Calculated properties

[DFT-r2SCAN] nickel metasilicate (NiSiO3) (space group #15): atomic volume = 10.7 Å³ per atom
[DFT-HSE06] yttrium scandium nitride YSc2N3 (space group #59), (100) slab, 4.9 Å thin film: ionisation energy = 2.92 eV
[PET-OMAD-S (machine-learned potential)] yttrium copper aluminum germanide Y3CuAl3Ge2 (space group #189): arithmetic mean of the Voigt and Reuss shear moduli = 45.30 GPa, polycrystalline Young's modulus (Hill) = 114.9 GPa, elastic stiffness c11 = 121.9 GPa, elastic stiffness c12 = 65.88 GPa, elastic stiffness c13 = 53.72 GPa, elastic stiffness c33 = 154.8 GPa
[SevenNet-l3i5 (machine-learned potential)] Ni2PtAg5 (space group Cmmm): E_f = 0.16 eV per atom